Computed values

At the rev-vdW-DF2//r²SCAN+rVV10 level, the reaction BH2* → BH* + H* (decomposition of an adsorbed fragment; the group's H moves to a surface Ge atom that is three or more bonds from its site, and its B atom bonds to a surface Ge atom that is bonded to its site) at the two atoms of one dimer (Ge-BH2 and Ge-H) on otherwise clean Si(001)-(2×1) with all first-layer atoms being Ge (2.36 nm² cell) (remark: not checked against measurements; the surface rearranged as it relaxed) shows an E_rxn of 0.58 eV and a ΔE to the best-site product found of -0.15 eV.